DFT results

Q: What does PBEsol with a finer k-mesh on r2SCAN+rVV10 geometries give for a shorted capacitor of polar (Pca21) ZrO2 (111) between Ru(0001) electrodes (6 cation planes thick, hcp Ru strained to fit the film, abrupt single-domain model, polarization counted from cubic fluorite, with 1/2 O removed and 1/2 N added for each outermost cation at its top interface, polarized away from the top interface) (remark: not checked against measurements; includes any change in the interface's reconstruction)?
A: The energy change from the stoichiometric interface (relative to O2 and N2 at 0 K, uncorrected) is 2.04 eV per O replaced.

Task: estimate the TASK on r2SCAN geometries result for Bi-doped In2O3 (Ia-3, 9.5×10²⁰ cm⁻³, 3.12% of In sites substituted) (periodic array of neutral dopants, site beside 6 O, at the undoped r2SCAN lattice, site symmetry -3, no spin-orbit coupling) (remark: not checked against measurements; another form is close in energy, and other methods may prefer it).
Answer: shift of the valence band maximum on doping, referenced to the host atomic cores -0.025 eV, Bloch spectral weight of the VB edge 98 % and fraction of the valence band edge state on bismuth 0.2 %

Task: estimate the r²SCAN result for a Ga atom (bonded to 4 O; 3.89 Å from the defect) at interstitial H (charge +1; as a hydroxyl; nearest metals Ga at 2.3 Å, Ga at 2.6 Å, Ga at 2.8 Å, Ga at 2.8 Å and Ga at 2.8 Å) in a-InGaO (In:Ga = 1:5) (remark: not checked against measurements; a learned potential made the glass; without the cell's charged background, about 0.2 eV higher per unit of positive charge; with the core hole its sign may differ).
Answer: Ga 1s binding energy shift in the initial-state approximation, relative to the Ga mean in the pristine film 0.08 eV and Ga 1s BE shift (initial state only, same atom, defective minus pristine) 0.38 eV

Task: estimate the RPBE on r2SCAN geometries result for Hf diffusing by the vacancy mechanism in hexagonal molybdenum monocarbide in P-6m2, hexagonal (on Mo's site, paired with a vacancy of Mo) (remark: not checked against measurements).
Answer: solute–vacancy binding energy (positive = attractive) 0.43 eV

Q: What does GGA-PBEsol give for a random distribution of Mo on the Si sublattice of tetragonal molybdenum disilicide in I4/mmm, tetragonal (12.2 per 100 lattice sites, or 18% of the Si sites, begun with parallel moments) (remark: a cell changed shape, which a film might not allow; relaxed without spin)?
A: The magnetic moment magnitude averaged over atoms is 0.00 Bohr magnetons and the maximum magnitude of the on-site magnetic moment is 0.00 Bohr magnetons.

Q: What does r²SCAN give for an O atom (bonded to 2 In, 1 Ga and 1 Zn; 2.79 Å from the defect) at interstitial H (charge +1; as a hydroxyl; nearest metals Ga at 2.3 Å, Ga at 2.6 Å, In at 2.6 Å, In at 3.0 Å and Ga at 3.0 Å) in amorphous InGaZnO_x (In/Ga/Zn molar ratio 2/3/1) (remark: not checked against measurements; a learned potential made the glass; without the cell's charged background, about 0.2 eV higher per unit of positive charge; with the core hole its sign may differ)?
A: The O 1s binding energy shift in the initial-state approximation, relative to the O mean in the pristine film is 0.00 eV and the O 1s BE shift (initial state only, same atom, defective minus pristine) is -0.07 eV.

Q: What does r²SCAN give for magnesium-doped Hf0.5Zr0.5O2 in the polar Pca2_1 phase, Mg on 6.25% of cation sites with compensating V_O on 3.12% of O sites ((001) film at +2% biaxial strain, one quasi-random Hf15Zr15Mg2O62 cell, uniform polarization reversal with the polar and spacer layers swapping roles) (remark: the same calculation in r2SCAN+rVV10 missed its lab check; real films switch at far lower fields)?
A: The intrinsic coercive field for forward switching, from the steepest slope of the energy path is 24.9 MV/cm and the backward-switching intrinsic Ec, from the steepest gradient of the energy–polarization path is 21.1 MV/cm.

Task: estimate the r2SCAN+rVV10 result for a C atom (bonded to 2 H, C and S; one of 2 alike) of intact adsorbed Et2S on bare (111)-oriented copper surface (coverage 1.14 per nm²).
Answer: r(C-H) 1.09 Å, C-C bond distance 1.51 Å, r(C-S) 1.83 Å and vertical position with respect to the top non-H surface atom prior to adsorption 3.1 Å

Task: estimate the harmonic transition-state theory on rev-vdW-DF2 result for BH3(ads) → BH2(ads) + H(ads) on Ir(111) with 1.9 nm⁻² of preadsorbed hexafluoroacetylacetonate (1.61 nm² cell, hfac: hexafluoroacetylacetonate) (remark: this method missed its lab check on clean surfaces' barriers; no saddle was found on the path).
Answer: log₁₀ of the forward rate constant kf (s⁻¹) at 200 °C 12.5, log₁₀ of the forward rate constant kf (s⁻¹) at 300 °C 12.9, log₁₀ of the forward rate constant kf (s⁻¹) at 400 °C 13.1 and log10 of the reverse reaction rate per site in s⁻¹ at unit coverages and 300 °C 12.8

Task: estimate the PBE0-D3(BJ) on r2SCAN+rVV10 geometries result for the reaction W-O + H2O → W-OH + H-O of one molecule with one W-O bond in glassy WO3 (at one 1.83 Å bond picked as typical, with the attacked W bonded to 6 O, and the leaving O to 2 W at an angle of 112° to the bond) (remark: barely checked against measurements; a learned potential made the glass; other bonds change too; its cells are open ones, with large voids; probably about 0.2 eV too low, to judge by coupled cluster on molecules; the search is unsure in glasses with a metal; includes the molecule's move from another atom, where it may react more easily; the attacked bond doesn't fully break).
Answer: Ea (from the molecule's lowest state next to the bond) 1.76 eV

Task: estimate the HSE06 on r2SCAN geometries result for Ge on Si's site at the Si core of the 90° Shockley partial in SiC in F-43m (Burgers vector 1/6⟨112⟩, line along ⟨110⟩, glide plane (111), core structure: glide set, with the double-period reconstruction, one defect per 12.3 Å of line) (remark: not checked against measurements).
Answer: most stable charge state at the dislocation core with the Fermi level at mid-gap 0.00 e and equilibrium charge state q in the bulk for EF = E_VBM + Eg/2 0.00 e

Task: estimate the r2SCAN+rVV10 result for layered hexagonal (held flat) Al0.75Sc0.25N with Mg on 8.33% of the cation sites and Ti on 8.33% of the cation sites (stress-free, one quasi-random Al28Sc12Ti4Mg4N48 cell).
Answer: average volume per cation 21.80 Å^3 and unit-cell c/a ratio 1.248

Task: estimate the r²SCAN result for a Ga atom occupying an Al lattice site paired with an Y atom occupying an Al lattice site in alpha-alumina in R-3c, rhombohedral (charge 0, atom: Ga with 6 O at 1.92 to 2.04 Å, part of the defect).
Answer: ground-state q_Bader(Ga) 1.98 e

Q: What does r²SCAN give for an O atom (bonded to 1 Ga and 3 Zn; 2.56 Å from the defect) at an O vacancy holding two H (charge +2; as one H on metal and a hydroxyl; the missing O was bonded to 1 Ga and 3 Zn; nearest metals Ga at 1.7 Å, Zn at 2.1 Å, Zn at 2.1 Å, Zn at 2.3 Å and Zn at 3.4 Å) in a-GaZnO (Ga:Zn = 1:5) (remark: such values missed their lab check; a learned potential made the glass)?
A: The nuclear quadrupole coupling constant C_Q of ¹⁷O is -2.80 MHz and the quadrupolar asymmetry is 0.86.

Task: estimate the harmonic transition-state theory on r2SCAN+rVV10//rev-vdW-DF2 result for the bond-breaking step that turns adsorbed CH3CCH into adsorbed CH3CC plus hydrogen adatom on Co/Si-terminated CoSi2(110) (remark: the same calculation in rev-vdW-DF2 missed its lab check on barriers).
Answer: log₁₀ of the forward rate constant kf (s⁻¹) at 200 °C -4.1, log₁₀ of the forward rate constant kf (s⁻¹) at 300 °C -1.0, log₁₀ of the forward rate constant kf (s⁻¹) at 400 °C 1.2, log10 of the reverse reaction rate per site in s⁻¹ at unit coverages and 300 °C 5.2 and log10 of the reactive sticking coefficient at 300 °C 0.0

Task: estimate the LDA result for ZrSSe (Se/Zr/S, bottom to top) atop monolayer ZrSe2, AbC BaC stacking (sites lettered from the bottom, anions in capitals, strained to a common lattice) (remark: not checked against measurements; rough, as the gap is nearly or fully closed).
Answer: energy measured from that of the AbC AcB stacking sequence 3.70 meV per unit cell, vertical distance between the nearest atomic planes of adjacent layers 2.929 Å, dipole potential step (upper vacuum relative to lower vacuum) -59.7 mV, ω_shear (rigid layers) 14.4 cm-1 and interlayer breathing mode of rigid layers 36.4 cm-1

Task: estimate the transition-state theory on RPBE with r2SCAN+rVV10's prefactor result for a single magnesium adatom at an A-type step, with its square microfacet, on Os(0001) (remark: the same calculation in r2SCAN+rVV10 missed its lab check on barriers).
Answer: k_edge per path for hopping along the step foot (T = 25 °C) 3.1e+06 s⁻¹, k_edge per path for hopping along the step foot (T = 100 °C) 5.5e+07 s⁻¹, k_edge per path for hopping along the step foot (T = 250 °C) 1.5e+09 s⁻¹ and k_edge per path for hopping along the step foot (T = 400 °C) 9e+09 s⁻¹

Q: What does PBEsol ΔSCF on r2SCAN+rVV10 geometries give for a C atom (in C9H24HfN3; bonded to 3 H and N; C-N 1.46 Å; one of 2 alike) of the adsorbed product of the step O-H* + Hf(NEtMe)4 → O-Hf(NEtMe)3* + HNEtMe on hydroxylated bixbyite In2O3(111) surface with 3.4 bridging OH groups per nm² (coverage 0.56 per nm²) (remark: not checked against measurements; the product may have lower forms)?
A: The carbon 1s core-electron binding-energy shift relative to C bonded to 3 H and N in gaseous Hf(NEtMe)4, averaged over 4 such atoms is -0.95 eV.

Task: estimate the r2SCAN on HSE06 geometries result for a C atom occupying an O lattice site paired with a F atom occupying an O lattice site in HZO in Pc, monoclinic (polar orthorhombic phase, Hf and Zr in alternate (001) planes, charge 0, spin 1/2, on the O site with 1 Hf and 2 Zr at a mean 2.11 Å and the O site with 2 Hf and 2 Zr at a mean 2.19 Å, about C1 symmetry, nucleus: C with 2 Hf at 2.15 to 2.26 Å and 2 Zr at 2.20 to 2.22 Å, part of the defect and with the most spin) (remark: this charge is never the stable one).
Answer: spin-up minus spin-down electron count in the atom's Voronoi cell 0.666 electrons

Q: What does HISS give for an O vacancy near the SiO2/Si0.75Ge0.25(110) interface, with Si0.75Ge0.25 strained to Si (0.3 Å into the amorphous SiO2 from interface 1, at a site bonded to 2 Si, Fermi level at the VBM of Si0.75Ge0.25, against O2 molecules) (remark: one site in one model; includes a wider rearrangement of the stack; not checked against measurements)?
A: The ΔEf, charge state -1 is 7.67 eV and the ΔEf, charge state -2 is 8.98 eV.

Task: estimate the TASK on r2SCAN geometries result for As-doped GaN (P63mc, 2.78% of N sites substituted, 1.2×10²¹ cm⁻³) (periodic array of neutral dopants, at the undoped r2SCAN lattice, no spin-orbit coupling) (remark: not checked against measurements).
Answer: number of free carriers per dopant atom in the host bands 0.00

Task: estimate the LAK on r2SCAN geometries result for an O atom (bonded to 1 In and 2 Ga; 3.07 Å from the defect) at an O vacancy (charge 0; the missing O was bonded to 2 In and 2 Ga; nearest metals Ga at 1.6 Å, In at 2.1 Å, Ga at 2.2 Å, In at 2.4 Å and Ga at 3.4 Å) in a-InGaO (In:Ga = 2:1) (remark: such values missed their lab check; a learned potential made the glass; the structure isn't a minimum in HSE06).
Answer: nuclear quadrupole coupling constant C_Q of ¹⁷O 4.61 MHz

Q: What does HSE06 on r2SCAN geometries give for an interstitial Sr atom in hydrogenated amorphous silicon containing 10 at.% hydrogen (Fermi level at mid-gap) (remark: not checked against measurements; a learned potential made the glass; no lower charge was tried)?
A: The energetically favoured charge state is 0.00 e.

Task: estimate the PBEsol on rescaled r2SCAN geometries result for He trapped at a vacancy of Ta in Ta2N in P-31m (remark: not checked against measurements).
Answer: log₁₀(N_vac/N_host) for a trapped He fraction of 0.5 at T = 100 °C -49.2, log₁₀(N_vac/N_host) for a trapped He fraction of 0.5 at T = 400 °C -27.3 and log₁₀(N_vac/N_host) for a trapped He fraction of 0.5 at T = 800 °C -17.1

Q: What does DD-PBE0 give for an O vacancy holding one H in amorphous In-Sn oxide (In:Sn = 9:1) (Fermi level at the conduction band minimum, against ½O2 and ½H2) (remark: a learned potential made the glass; not checked against measurements; some of its traps are shallow in r2SCAN, and may ionise in a larger cell; at some sites another trap is over 1 eV lower)?
A: The standard deviation of the site-dependent formation energy for the charge state q = -1 is 1.11 eV.

Task: estimate the r²SCAN result for Ga on Zn's site next to a vacancy of O in wurtzite ZnO in P63mc (net spin 0 μB at charge +3 and 1 μB at charge +2, in a metastable form at charge +3) (remark: one charge is never the lowest (negative U); the pair isn't bound at some charges; this method missed its lab check).
Answer: (3+/2+) CTL above the VBM 0.22 eV and (3+/2+) CTL below the CBM 1.04 eV

Task: estimate the rev-vdW-DF2 result for the reaction Ni(iPr-dad)2* → Ni(iPr-dad)* + iPr-dad* on Ni/Si-terminated NiSi(111) precovered with 1.3 N(CH3)2 per nm² (1.54 nm² cell, iPr-dad: 1,4-diisopropyl-1,4-diazabutadiene) (remark: this method missed its lab check on clean surfaces' barriers; the barrier may be too high, as the path starts above the reactants' lowest state; the clean surface's value is doubtful; DFT didn't follow the whole path).
Answer: transition-state destabilization relative to the clean surface, both energies referenced to the gas (positive = less stable) 0.71 eV

Q: What does r²SCAN give for As migration by the vacancy mechanism in zinc-blende GaP in F-43m (path: the lowest for long-range travel, on P's site, paired with a vacancy of P, charge -1) (remark: a rival form or path lies close; not checked against measurements)?
A: The migration barrier at a hydrostatic volumetric strain of -1.5% is 2.641 eV, the migration barrier at a hydrostatic volumetric strain of +1.5% is 2.512 eV, the Em under [110] uniaxial stress at -1% strain (most favourable orientation) is 2.563 eV and the Em under [110] uniaxial stress at +1% strain (most favourable orientation) is 2.509 eV.

Q: What does LAK on r2SCAN geometries give for As-doped ZnO (P63mc, 6.25% of Zn sites substituted, 2.6×10²¹ cm⁻³) (periodic array of neutral dopants, at the undoped r2SCAN lattice, site symmetry m, no spin-orbit coupling) (remark: the same calculation in HSE06 missed its lab check; the mass is rough, as the band is strongly mixed)?
A: The electron effective mass from the plasma frequency is 0.688 m0 and the bare plasma frequency ωp is 2.30 eV.

Q: What does r²SCAN give for the P-for-Mo substitution at the coincidence interface of Ti(0001) on tetragonal MoSi2(110) (one solute atom per 0.71 nm², matched at 4:9 surface cells, rotated by 0.1°, Ti strained by 2.8% and 2.5%) (remark: not checked against measurements; an idealized interface, with no sites tried inside the Ti; the conductor would break within itself first)?
A: The surface segregation energy of a substitutional solute from bulk MoSi2 onto the MoSi2 fracture surface (< 0 when bound) is -4.43 eV.

Q: What does LDA give for Ca-Si co-doped h-BN-like GaN (16.7% Ca, 16.7% Si of cation sites), constrained to be planar (clamped to the wurtzite phase's (0001) plane at 0% biaxial strain, one quasi-random Ga32Ca8Si8N48 cell) (remark: not checked against measurements)?
A: The unit-cell parameter a is 3.207 Å and the unit-cell dimension along the c axis is 5.053 Å.

Task: estimate the PBEsol ΔSCF on HSE06 geometries result for a Hf atom (bonded to 8 O at 2.06 to 2.54 Å; 2.7 Å from the defect's centre; 3.0 Å into the amorphous HfO2 from the interface) at interstitial H (charge +1; 1.9 Å into the amorphous HfO2 from the interface) in a stack of amorphous HfO2 on amorphous Al2O3 (remark: atoms' shifts narrowly missed their lab check; one small model of the interface; includes a wider rearrangement of the stack; the frozen core made Hf's shifts 21% too large in test molecules).
Answer: Hf 4f core-level shift (CLS) referenced to the same atom in the defect-free cell 0.41 eV, initial-state component of the Hf 4f CLS vs. the same atom in the defect-free cell 0.48 eV and final-state component of the Hf 4f CLS vs. the same atom in the defect-free cell -0.07 eV